| Formula | System | Functional | Remark | Ionization potential [eV] |
|---|---|---|---|---|
| germanium selenide | sheet, uniaxial ΔL/L0 = +1.6% along the in-plane direction orthogonal to a shortest lattice vector | HSE06@PBE | doubtful | 6.5 |